transition-state theory on optB88-vdW//r2SCAN+rVV10 predicts that the reaction HfCl4 → HfCl3* + Cl* at a full inhibitor layer of 2,2,6,6-tetramethyl-3,5-heptanedione (enol) (bound by Hthd → C11H19O2* + ½ H2; 1.3 per nm²) on pristine W(110) (A = 1.48 nm², P = 10 Pa) (remark: not checked against measurements; from a constrained structure, not a true saddle; the top may be a constrained point on the way into the layer; with estimated vibrations) has a log10 of the rate constant of the reverse reaction in s⁻¹ at 250 °C of 1.0.
HSE06-D3(BJ)//r2SCAN+rVV10 predicts that the reaction Si-H* + Hf(NMe2)4 → Si-NMe2* + HfH(NMe2)3 (Hf(NMe2)4 = tetrakis(dimethylamido)hafnium) on β-Si₃N₄(0001) with a mixed termination of Si-H at 6.0 nm⁻² and NH at 6.0 nm⁻² (simulation cell cross-section 1.50 nm²) (remark: not checked against measurements) has a ΔE, separated reactants → adsorbed products of -0.18 eV, an E(separated products) − E(separated reactants) of 0.23 eV and an E_des of the gaseous product of 0.41 eV.
transition-state theory on ωB97M-V//r2SCAN+rVV10 gives SiCl4 adsorbed on Ge(100)-(2×1):H with one H per dimer atom (simulation cell cross-section 1.28 nm²) (remark: not checked against measurements) a log10 k_des (k_des in s⁻¹) for desorption of the intact molecule at 150 °C of 11.7, a log10 k_des (k_des in s⁻¹) for desorption of the intact molecule at 250 °C of 12.5 and a log10 k_des (k_des in s⁻¹) for desorption of the intact molecule at 350 °C of 13.0.
transition-state theory on HSE06-D3(BJ)//r2SCAN+rVV10 predicts that tetrakis(dimethylamido)hafnium adsorbed on a full inhibitor layer of 3-hexyne (bound by hexyne + H* → C6H11*; 2.8 per nm²), less one molecule per cell, on model of the native oxide film on cobalt, wurtzite CoO(0001) with bridging OH at a surface density of 5.7 nm⁻² (A = 1.40 nm², P = 10 Pa) (remark: not checked against measurements; it binds more strongly between the inhibitors; rates may be too high at low temperature; with estimated vibrations) has a log10(equilibrium coverage) of the molecularly adsorbed species at 250 °C, as a fraction of sites and with reactions neglected of -7.0.
transition-state theory on rev-vdW-DF2//r2SCAN+rVV10 gives the reaction RuO4 → RuO3* + O* at a full inhibitor layer of butanethiol (bound by BuSH → C4H9S* + ½ H2; 6.1 per nm²) on bare Cu(111) (1.48 nm² cell, gas at 10 Pa) (remark: not checked against measurements; from a constrained structure, not a true saddle; includes a rearrangement of the surface; the inhibitors move aside, over an unknown barrier; the top may be a constrained point on the way into the layer; the top of the way in, as none of the reaction's own was located; with estimated vibrations) a log10 of the rate constant of the reverse reaction in s⁻¹ at 250 °C of -5.6.
transition-state theory on r2SCAN+rVV10 gives the reaction O-H* + HfCp(NMe2)3 → O-Hf(C5H5)(NMe2)2* + HNMe2 (HfCp(NMe2)3 = (cyclopentadienyl)tris(dimethylamido)hafnium) at a full inhibitor layer of trimethoxy(phenyl)silane (bound by SiPh(OMe)3 + H* → SiC8H11O2* + CH4O; 2.5 per nm²), less one molecule per cell, on amorphous HfO₂ with 6.7×10¹⁴ OH/cm² (A = 1.19 nm², P = 10 Pa) (remark: not checked against measurements; a surface atom is drawn up, over an unknown barrier; an unconfirmed saddle; one patch of a glass that a learned potential made; the reference layer relaxed to a lower form; the top may be a constrained point on the way into the layer; with estimated vibrations) an Arrhenius activation energy of the reaction from the adsorbed state at 250 °C of 1.33 eV, a log10(A / s⁻¹) for the reaction from the adsorbed state at 250 °C of 10.7, a log10 of the rate constant from the adsorbed state in s⁻¹ at 250 °C of -2.1, a log10 of the rate constant of the reverse reaction in s⁻¹ at 250 °C of 7.5 and a log10 γ (γ = reaction probability per collision) at 250 °C of -11.8.
transition-state theory on r2SCAN+rVV10 gives the reaction O-H* + Ru(C6H6)(chd) → O-Ru(C6H6)(chd·H)* (Ru(C6H6)(chd) = (benzene)(1,3-cyclohexadiene)ruthenium) on O-terminated TiN(111) with 1 ML O on the sites of the next N layer and H on 1/3 of the O atoms (A = 0.93 nm², P = 10 Pa) (remark: this method missed its lab check on sticking probabilities; a lower path may exist; the product can fall back, so it assumes a further step that takes 1 s; the saddle may be that of another motion) a base-10 logarithm of the per-site net rate in s⁻¹ at 150 °C, assuming no competing reactions of -9.3, a base-10 logarithm of the per-site net rate in s⁻¹ at 250 °C, assuming no competing reactions of -10.2, a base-10 logarithm of the per-site net rate in s⁻¹ at 350 °C, assuming no competing reactions of -10.9 and a base-10 logarithm of the per-site net rate in s⁻¹ at 450 °C, assuming no competing reactions of -11.4.
rev-vdW-DF2//r2SCAN+rVV10 gives MoCl5 adsorbed on a full inhibitor layer of aniline (bound by aniline → C6H6N* + ½ H2; 3.9 per nm²), less one molecule per cell, on Mo(110) + (2×1)-O(3-fold hollow) at θ = 1/2 (simulation cell cross-section 1.82 nm²) (remark: not checked against measurements; the adsorbed precursor is ionized, so this holds only at about one per cell) an adsorption energy of the intact molecule, negative when bound of -1.04 eV.
transition-state theory on optB88-vdW//r2SCAN+rVV10 gives HfCl4 adsorbed on a full inhibitor layer of ethanol (bound by EtOH → C2H5O* + ½ H2; 5.7 per nm²) on bare Ru(0001) (1.57 nm² cell) (remark: not checked against measurements; it binds more strongly between the inhibitors; with estimated vibrations) a log10 k_des (k_des in s⁻¹) for desorption of the intact molecule at 150 °C of 12.2 and a log10 k_des (k_des in s⁻¹) for desorption of the intact molecule at 250 °C of 13.0.
rev-vdW-DF2//r2SCAN+rVV10 predicts that the reaction MoCl5 → MoCl4* + Cl* at a full inhibitor layer of butanethiol (bound by BuSH → C4H9S* + ½ H2; 5.4 per nm²) on pristine Pt(111) (simulation cell cross-section 1.67 nm²) (remark: not checked against measurements; an unconfirmed saddle; includes a rearrangement of the surface; the adsorbed precursor is ionized, so this holds only at about one per cell; the inhibitors move aside, over an unknown barrier) has a surface reaction barrier starting from the adsorbed state of 2.52 eV.
optB88-vdW//r2SCAN+rVV10 predicts that Mo(CO)6 adsorbed on Si0.5Ge0.5(100), with OH on each dimer's Si and H on its Ge, on alternate sides of the row (1.22 nm² cell) (remark: not checked against measurements; one random arrangement of the alloy) has an adsorption energy of the intact molecule, negative when bound of -0.70 eV.
transition-state theory on r2SCAN+rVV10 gives tetrakis(dimethylamido)hafnium adsorbed on a full inhibitor layer of butanethiol (bound by BuSH → C4H9S* + H*; 4.4 per nm²), less one molecule per cell, on clean (010) surface of orthorhombic NiSi (Pnma, b < a and b < c) (A = 1.13 nm², P = 10 Pa) (remark: not checked against measurements; crowded by its periodic images; the reference layer relaxed to a lower form; the slab has a lower form; with estimated vibrations) a log10(equilibrium coverage) of the molecularly adsorbed species at 250 °C, as a fraction of sites and with reactions neglected of -9.8.
r2SCAN+rVV10 predicts that the reaction Hf(NMe2)4 → C8H23HfN4* + H* (by C-H scission; Hf(NMe2)4 = tetrakis(dimethylamido)hafnium) on pristine Rh(111) (simulation cell cross-section 0.99 nm²) (remark: crowded by its periodic images; r2SCAN+rVV10's magnetism here may be an artefact) has a Bader charge on the reacting Rh atom in the transition state of 0.02 e, a Bader charge on the reacting C atom in the transition state of 0.26 e and a Bader charge on the reacting H atom in the transition state of 0.02 e.
transition-state theory on rev-vdW-DF2//r2SCAN+rVV10 gives bis(cyclopentadienyl)ruthenium adsorbed on hydroxylated rutile SnO₂(110) surface, terminal OH density 4.7 nm⁻² and bridging OH density 4.7 nm⁻² (A = 1.29 nm², P = 10 Pa) (remark: not checked against measurements; an electron probably moves on adsorption; sensitive to the slab's thickness) a log10(equilibrium coverage) of the molecularly adsorbed species at 250 °C, as a fraction of sites and with reactions neglected of -7.3.
optB88-vdW//r2SCAN+rVV10 predicts that the reaction Ru(EtCp)* + H2 → RuH* + EtCpH on methylated amorphous SiO2 (a model of SiOCH), with 2.8 Si-CH3 and 1.4 OH per nm², carrying the product of O-H* + Ru(EtCp)(NC4H4) → O-Ru(EtCp)* + pyrrole (simulation cell cross-section 1.45 nm²) (remark: not checked against measurements; one patch of a glass that a learned potential made; the reference surface relaxed to a lower form; the slab may have a lower form) has an E(separated products) − E(separated reactants) of 3.45 eV and a reaction energy from the separated reactants to the separated products, with the surface annealed of 3.33 eV.
transition-state theory on optB88-vdW//r2SCAN+rVV10 predicts that the reaction [C2H3O2]* + CoCp2 → C5H5* + [C2H3O2]Co(C5H5)* (CoCp2 = bis(cyclopentadienyl)cobalt) at a full inhibitor layer of acetic acid (bound by AcOH → C2H3O2* + ½ H2; 6.8 per nm²), less one molecule per cell, on pristine Co(0001) (A = 1.47 nm², P = 10 Pa) (remark: not checked against measurements; an unconfirmed saddle; its electronic state is in doubt; with estimated vibrations) has a log10 of the rate constant from the adsorbed state in s⁻¹ at 250 °C of -5.7.
transition-state theory on rev-vdW-DF2//r2SCAN+rVV10 (no better than guessing on published processes) predicts that the initial uptake of bis(ethylbenzene)molybdenum with no inhibitor on bare Cu(111) versus amorphous SiO2 with 4.1 OH per nm² (precursor at 10 Pa) (remark: this method missed its lab check on sticking probabilities; first steps on ideal surfaces, not a film's selectivity; one patch of a glass that a learned potential made; the limits are for a further step that takes 1 s or no time; the slab has a lower form; this approach missed its lab check on selectivity; uptake on Cu(111) is rough; uptake on SiO2 is rough) has a lower bound on the orders of magnitude by which uptake is faster on Cu(111) than on SiO₂ at 150 °C of -1.2, a lower bound on the orders of magnitude by which uptake is faster on Cu(111) than on SiO₂ at 250 °C of -1.0, a lower bound on the orders of magnitude by which uptake is faster on Cu(111) than on SiO₂ at 350 °C of -0.8, an upper bound on log10 of the uptake-rate ratio, Cu(111) to SiO₂, at 150 °C of 8.9, an upper bound on log10 of the uptake-rate ratio, Cu(111) to SiO₂, at 250 °C of 3.6 and an upper bound on log10 of the uptake-rate ratio, Cu(111) to SiO₂, at 350 °C of 5.2.
r2SCAN+rVV10 gives the reaction Ru(EtCp)2 → C14H17Ru* + H* (by C-H scission; Ru(EtCp)2 = bis(ethylcyclopentadienyl)ruthenium) at a full inhibitor layer of bis(dimethylamino)dimethylsilane (bound by SiMe2(NMe2)2 + H* → SiC4H12N* + C2H7N; 2.0 per nm²) on amorphous MoO3 with 4.1 OH per nm² (a model of molybdenum's native oxide) (1.46 nm² cell) (remark: not checked against measurements; a structure isn't fully relaxed; from a constrained structure, not a true saddle; one patch of a glass that a learned potential made) a TS energy relative to separated reactants of 1.09 eV, a surface reaction barrier starting from the adsorbed state of 1.85 eV and a shift of the transition-state energy by the inhibitor, inhibited less uninhibited surface, each at its best site of 1.04 eV.
optB88-vdW//r2SCAN+rVV10 gives an inhibitor layer of butanethiol (bound by BuSH → C4H9S* + ½ H2) on bare NiAl(110) (0.92 nm² cell) (remark: r2SCAN+rVV10 missed its lab check on layers' densities and losses) a saturation coverage θ_sat (filled until no sites remain or further molecules gain over 0.9 eV less than the first) of 6.5 molecules per nm².
HSE06-D3(BJ)//r2SCAN+rVV10 gives the reaction HfCp(NMe2)3 → Hf(C5H5)(NMe2)2* + NMe2* (HfCp(NMe2)3 = (cyclopentadienyl)tris(dimethylamido)hafnium) on hydroxylated wurtzite ZnO(0001), with 5.6 bridging OH per nm² (1.08 nm² cell) (remark: r2SCAN+rVV10 missed its lab check on barriers; the polar slab has an unscreened field; the saddle may be that of another motion) a TS energy relative to separated reactants of -1.61 eV.
transition-state theory on optB88-vdW//r2SCAN+rVV10 predicts that the reaction Si-H* + MoO2Cl2 → Si-(MoO2Cl2·H)* on NH₂/H-terminated Si(100)-(2×1) (one of each per dimer, all NH₂ on the same side of the dimer row) (A = 1.18 nm², P = 10 Pa) (remark: r2SCAN+rVV10 missed its lab check on sticking probabilities; an approximate top, which may be no true saddle; the product can fall back, so it assumes a further step that takes 1 s) has a base-10 logarithm of the per-site net rate in s⁻¹ at 150 °C, assuming no competing reactions of -0.2, a base-10 logarithm of the per-site net rate in s⁻¹ at 250 °C, assuming no competing reactions of -3.0, a base-10 logarithm of the per-site net rate in s⁻¹ at 350 °C, assuming no competing reactions of -4.9 and a base-10 logarithm of the per-site net rate in s⁻¹ at 450 °C, assuming no competing reactions of -6.3.
transition-state theory on r2SCAN+rVV10 (no better than guessing on published processes) gives the initial uptake of MoOCl4 with no inhibitor on bare TiC(100) against amorphous SiO₂ terminated by 4.1 OH per nm² (p_precursor = 10 Pa) (remark: this method missed its lab check on sticking probabilities; first steps on ideal surfaces, not a film's selectivity; one patch of a glass that a learned potential made; the slab has a lower form; this approach missed its lab check on selectivity; uptake on TiC(100) may be too high) a log10 of the uptake rate on TiC(100) over that on SiO₂ at 250 °C of 1.2, a log10 of the uptake rate on TiC(100) over that on SiO₂ at 400 °C of 1.8 and a log10 of the uptake rate on TiC(100) over that on SiO₂ at 550 °C of 2.3.
transition-state theory on r2SCAN+rVV10 predicts that the reaction Hf(NEtMe)4 → C12H31HfN4* + H* (by C-H scission; Hf(NEtMe)4 = tetrakis(ethylmethylamido)hafnium) on bare TiC(100) surface (A = 1.21 nm², P = 10 Pa) (remark: this method missed its lab check on sticking probabilities; crowded by its periodic images; the product can fall back, so it assumes a further step that takes 1 s) has a base-10 logarithm of the per-site net rate in s⁻¹ at 150 °C, assuming no competing reactions of -1.4, a base-10 logarithm of the per-site net rate in s⁻¹ at 250 °C, assuming no competing reactions of -0.8, a base-10 logarithm of the per-site net rate in s⁻¹ at 350 °C, assuming no competing reactions of -2.1 and a base-10 logarithm of the per-site net rate in s⁻¹ at 450 °C, assuming no competing reactions of -4.4.
transition-state theory on rev-vdW-DF2//r2SCAN+rVV10 predicts that MoCl5 adsorbed on amorphous Al₂O₃ slab terminated by 7.2 F per nm² (simulation cell cross-section 1.11 nm²) (remark: not checked against measurements; includes a rearrangement of the surface; one patch of a glass that a learned potential made; the adsorbed molecule has a nearly broken bond; the slab has a lower form) has an Arrhenius activation energy Ea,des for desorption of the intact molecule, T = 250 °C of 1.28 eV, a log10 k_des (k_des in s⁻¹) for desorption of the intact molecule at 150 °C of 2.5, a log10 k_des (k_des in s⁻¹) for desorption of the intact molecule at 250 °C of 5.4, a log10 k_des (k_des in s⁻¹) for desorption of the intact molecule at 350 °C of 7.4 and a log10 k_des (k_des in s⁻¹) for desorption of the intact molecule at 450 °C of 8.8.
transition-state theory on optB88-vdW//r2SCAN+rVV10 predicts that bis(ethylcyclopentadienyl)ruthenium adsorbed on a full inhibitor layer of bis(dimethylamino)dimethylsilane (bound by SiMe2(NMe2)2 + H* → SiC4H12N* + C2H7N; 1.9 per nm²) on disordered RuO2 layer on Ru(0001), with 3.8 OH per nm² (a model of ruthenium's native oxide) (1.57 nm² cell) (remark: not checked against measurements; its electronic state is in doubt; one patch of a glass that a learned potential made; with estimated vibrations) has an Arrhenius activation energy Ea,des for desorption of the intact molecule, T = 250 °C of 0.89 eV, a log10 k_des (k_des in s⁻¹) for desorption of the intact molecule at 150 °C of 7.6, a log10 k_des (k_des in s⁻¹) for desorption of the intact molecule at 250 °C of 9.7 and a log10 k_des (k_des in s⁻¹) for desorption of the intact molecule at 350 °C of 11.0.